Simulation summary

[HISS] dangling bond on an N atom bonded to two Si, near the Si3N4–Si(001) interface, 3.0 Å into the amorphous Si3N4 from interface 1, total charge 0, reaction: N• + H2 → N-H + H (remark: one path at one site in one model; the released atom ends up bonded, not free; an end point may not be fully relaxed; more than one step, with one saddle converged; not checked against measurements): energy of the transition state relative to the neutral dangling bond alone and H2 in the gas = 0.73 eV
[RPBE] Si2=N• dangling bond near the Si3N4/polar Al0.25Ga0.75N interfaces, 1.8 Å into the amorphous Si3N4 from interface 2, the N face, (000-1), of Al0.25Ga0.75N against Si3N4, total charge 0, reaction: among the atoms of N• + H2, a step that breaks N-H and N-H and forms N-Si, N-H and Si-H (remark: one path at one site in one model; a more direct path may be much lower; not checked against measurements): energy of the transition state relative to the neutral dangling bond alone and H2 in the gas = 0.48 eV